Simulation summary

crystal; system; functional; remark; reaction energy (from the separated reactants to the adsorbed products) [eV]
Ru(0001) (clean surface); "reaction [C4H7O]* + Hf(NMe2)4 → NMe2* + [C4H7O]Hf(NMe2)3* (Hf(NMe2)4 = tetrakis(dimethylamido)hafnium) at a full inhibitor layer of butanal (bound by butanal → C4H7O* + ½ H2; 3.8 per nm²), less one molecule per cell,, 1.57 nm² supercell"; r²SCAN+rVV10; not checked against measurements; -1.77